With HSE06 + one-dimensional multiphonon theory, we obtain for the complex formed by a Ge-for-Si substitution and an interstitial H atom in alpha-quartz O₂Si (P3₂21, no. 154) (spin magnetic moments of 0 and 1 μB in charge states +1 and 0, respectively) (remark: it has rearranged away from the named sites; one charge is never the lowest (negative U); one vibration describes it poorly; depends on where the coupling is taken; such values missed their lab check badly, and real capture can be far faster) a direct multiphonon-emission cross section for valence-band hole capture at room temperature, q = 0 of 2.9e-21 cm², a direct multiphonon-emission cross section for valence-band hole capture at 150 K, q = 0 of 1.6e-21 cm², a direct multiphonon-emission cross section for valence-band hole capture at 450 K, q = 0 of 7.2e-21 cm², a direct multiphonon rate coefficient for hole capture at room temperature into the defect with initial charge q = 0 of 1.6e-14 cm³/s and an Ea of the hole-capture cross-section σp(T) around 300 K (initial charge state q = 0) of 0.04 eV.

Calculations on the complex formed by Au at a substitutional site and N at a substitutional site in Si (spin magnetic moments of 2 and 1 μB in charge states 0 and -1, respectively) with r2SCAN + one-dimensional multiphonon theory with HSE06 coupling (remark: the spin is unsure; from an extrapolated curve; other routes probably dominate; such values missed their lab check badly, and real capture can be far faster) yield a direct multiphonon-emission cross section for valence-band hole capture at room temperature, q = -1 of 1.4e-17 cm².

With HISS + one-dimensional multiphonon theory with HSE06 coupling, we obtain for Re on Zn's site in wurtzite ZnO (P63mc) (net spin 2 μB at charge +3 and 3 μB at charge +2) (remark: the repulsion is overstated; such values missed their lab check badly, and real capture can be far faster) a direct multiphonon-emission cross section for valence-band hole capture at room temperature, q = +2 of 5.2e-23 cm².

With r2SCAN + one-dimensional multiphonon theory with HSE06 coupling, we obtain for the complex formed by a F-for-O substitution and a vacant In site in bixbyite In₂O₃ (In site with O coordination number 6 and average bond distance 2.19 Å, supercell moment 2 μB for charge +2, 1 μB for charge +1) (remark: the same atoms are lower as another defect; one charge would lose its carrier to a band; from an extrapolated curve; other routes probably dominate; such values missed their lab check badly, and real capture can be far faster) a σn (direct multiphonon, 300 K, q = +2) of 4.3e-17 cm².

Calculations on the complex formed by a Ti-for-Hf substitution and an interstitial N atom in monoclinic HfO₂ (P2₁/c, no. 14) (net spin moment: 0 μB for charge +3, 1 μB for charge +2, metastable defect configuration for charge +3) with r2SCAN + one-dimensional multiphonon theory with HSE06 coupling (remark: the host also self-traps holes; the repulsion is overstated; such values missed their lab check badly, and real capture can be far faster) yield a direct multiphonon-emission cross section for valence-band hole capture at room temperature, q = +2 of 3.3e-22 cm².

With HISS + one-dimensional multiphonon theory with HSE06 coupling, we obtain for a Mn-for-Ge substitution in tetragonal GeO₂ (spin magnetic moments of 3 and 4 μB in charge states 0 and -1, respectively) (remark: other routes probably dominate; such values missed their lab check badly, and real capture can be far faster) a direct multiphonon-emission cross section for valence-band hole capture at room temperature, q = -1 of 5.7e-24 cm².

With DD-r2SCAN + one-dimensional multiphonon theory with HSE06 coupling, we obtain for the complex formed by a S-for-N substitution and a vacant N site in GaN (spin magnetic moments of 0 and 1 μB in charge states +2 and +1, respectively) (remark: the pair isn't bound at some charges; from an extrapolated curve; such values missed their lab check badly, and real capture can be far faster) a σn (direct multiphonon, 300 K, q = +2) of 2.1e-14 cm².

With r2SCAN + one-dimensional multiphonon theory with HSE06 coupling, we obtain for a Sc-for-Ce substitution in ceria (CeO₂) (Fm-3m, no. 225) (spin magnetic moments of 2 and 1 μB in charge states +1 and 0, respectively) (remark: the same atoms are lower as another defect; the carrier changes its orbital on the way; from an extrapolated curve; other routes probably dominate; such values missed their lab check badly, and real capture can be far faster) a σn (direct multiphonon, 300 K, q = +1) of 5.3e-19 cm².

With DD-r2SCAN + one-dimensional multiphonon theory with HSE06 coupling, we obtain for Ge on La's site in hexagonal La2O3 (P-3m1) (net spin 0 μB at charge +1 and 1 μB at charge 0) (remark: one charge is never the lowest (negative U); from an extrapolated curve; other routes probably dominate; such values missed their lab check badly, and real capture can be far faster) a σn (direct multiphonon, 300 K, q = +1) of 1.1e-15 cm².

With DD-r2SCAN + one-dimensional multiphonon theory with HSE06 coupling, we obtain for the complex formed by a Sc-for-Si substitution and a vacant Si site in 4H-CSi (P6₃mc, no. 186) (Si_h–Si_k site pair, M(q = -2) = 3 μ_B, M(q = -3) = 2 μ_B) (remark: the same atoms are lower as another defect; the spin is unsure; the pair isn't bound at some charges; from an extrapolated curve; other routes probably dominate; such values missed their lab check badly, and real capture can be far faster) a σn (direct multiphonon, 300 K, q = -2) of 1.7e-21 cm².

Calculations on the complex formed by a C-for-Al substitution and a vacant O site in α-Al₂O₃ (net spin moment: 0 μB for charge +1, 1 μB for charge 0, metastable defect configuration for charge +1) with HISS + one-dimensional multiphonon theory with HSE06 coupling (remark: it has rearranged away from the named sites; one charge is never the lowest (negative U); other routes probably dominate; depends on where the coupling is taken; such values missed their lab check badly, and real capture can be far faster) yield a σn (direct multiphonon, 300 K, q = +1) of 5.3e-23 cm².

With r2SCAN + one-dimensional multiphonon theory with HSE06 coupling, we obtain for Mg on Ti's site in anatase TiO2 (I41/amd) (net spin 1 μB at charge +1 and 0 μB at charge 0) (remark: the same atoms are lower as another defect; the host also self-traps holes; from an extrapolated curve; such values missed their lab check badly, and real capture can be far faster) a direct multiphonon-emission cross section for valence-band hole capture at room temperature, q = 0 of 2.9e-17 cm².

With HISS + one-dimensional multiphonon theory with HSE06 coupling, we obtain for the complex formed by an Al-for-Si substitution and a vacant N site in beta-N₄Si₃ (P6₃/m, no. 176) (N site with Si coordination number 3 and average bond distance 1.73 Å, supercell moment 0 μB for charge 0, 1 μB for charge -1) (remark: from an extrapolated curve; such values missed their lab check badly, and real capture can be far faster) a σn (direct multiphonon, 300 K, q = 0) of 1.2e-18 cm².

With HISS + one-dimensional multiphonon theory with HSE06 coupling, we obtain for a Pd-for-Ga substitution in CuAu-I ordered In₀.₅Ga₀.₅As (spin magnetic moments of 0 and 1 μB in charge states +1 and 0, respectively) (remark: such values missed their lab check badly, and real capture can be far faster) a direct multiphonon-emission cross section for valence-band hole capture at room temperature, q = 0 of 1.2e-14 cm².

With HISS + one-dimensional multiphonon theory with HSE06 coupling, we obtain for a Sn-for-Hf substitution in hafnon (HfO₄Si) (spin magnetic moments of 1 and 0 μB in charge states +1 and 0, respectively) (remark: such values missed their lab check badly, and real capture can be far faster) a direct multiphonon-emission cross section for valence-band hole capture at room temperature, q = 0 of 1e-16 cm².

Calculations on a Ge-for-Y substitution in cubic O₃Y₂ (Y site with O coordination number 6 and average bond distance 2.28 Å, supercell moment 1 μB for charge -2, 0 μB for charge -3) with HISS + one-dimensional multiphonon theory with HSE06 coupling (remark: such values missed their lab check badly, and real capture can be far faster) yield a σn (direct multiphonon, 300 K, q = -2) of 9.3e-21 cm².